Simulation summary

Formula; Space group; Case; Functional; Bulk elastic modulus [GPa]
Ni3Sb; I4/mmm, No. 139; no spin; r2SCAN meta-GGA; 187
LiBeN; P21/c; -; DFT (PBE); 93